According to PET-OMat-S (machine-learned potential), a RhNi$_3$(111) slab (Pm$\bar{3}$m) (d$_{slab}$ = 4.1 Å) has a surface energy of 1.85 J/m².

At the GGA-PBEsol level, a BaSrMgIn(110) slab (F$\bar{4}$3m) (d$_{slab}$ = 5.8 Å) shows a surface energy of 0.50 J/m².

At the EAM (force field) level, a NiAl$_2$(100) slab (C2/m) (d$_{slab}$ = 12.8 Å) shows a surface energy of 1.26 J/m².

According to r²SCAN, a BaCoGe(101) slab (P4/nmm) (d$_{slab}$ = 14.8 Å) (remark: doubtful: the cell isn't fully relaxed) has a surface energy of 0.71 J/m².